formula & symmetry & system & method & remark & result \\
\hline
AlN₃Sc₂ & - & slab cut parallel to the (100) plane, about 11 Å thick ({211} on the underlying cubic axes), with In for the outermost Sc & r2SCAN & - & electronic density of states near the Fermi level (within about 0.2 eV) 0.429 states/eV per atom \\
rock-salt zinc oxide (110) surface & Fm3̄m, #225 & 6.0 Å film & rigid-ion Morse (force field) & - & surface energy γ 1.92 J m-2 \\
aluminum diboride (AlB₂) & P6/mmm, #191 & (101̄1) face, 10.2 Å film & HSE06 & doubtful: it includes the strain energy of another functional's geometry & surface energy γ 1.63 J m-2 \\
Ba₈Bi₅Te & I4̄, #82 & neutral Te(Bi) defect (site 2 of 2), 28-atom cell & HSE06 & doubtful: the average over energy may be far from the value at the Fermi level itself, and can even change the other way & electronic density of states near the Fermi level (within about 0.4 eV) 0.488 states/eV per atom \\